Crystal & Symmetry & Method & Enthalpy of formation [eV atom⁻¹] & observed \\
\hline
europium(II) oxide (EuO) & No. 225 & RPBE & -2.59 & formation enthalpy -3.068 eV/atom (298 K) \\
spinel CuRh2S4 & No. 227 & revPBE+D3 & -0.48 & - \\